| Compound | Symmetry | Method | Result |
|---|---|---|---|
| CdAlSbSe | R3m, #160 | HSE06 with spin–orbit coupling | a-axis Seebeck coefficient α_a (undoped, T = 600 K) -125 μV/K; a-axis Seebeck coefficient α_a (undoped, T = 900 K) -114 μV/K; Seebeck coefficient along c at zero doping and T = 600 K -918 μV/K; Seebeck coefficient along c at zero doping and T = 900 K -654 μV/K |
| InSnF7 | P21/c, #14 | r2SCAN meta-GGA | ε_inf 2.33; ε_0 − ε_∞ 4.60; index of refraction 1.53; Δn 0.009; electronic zero-frequency reflectivity R(0) 0.043; electronic polarisability 8.79 Å³ per formula unit |
| cubic CsSnBr3 | - | HSE06 hybrid DFT | ε_inf 6.12; index of refraction 2.47; Δn 0.000; electronic zero-frequency reflectivity R(0) 0.180; electronic polarisability 29.0 Å³ per formula unit |
| HgSb2 | P-3m1 | PBEsol with spin–orbit coupling | bulk resistivity at room temperature 23.0 μΩ cm |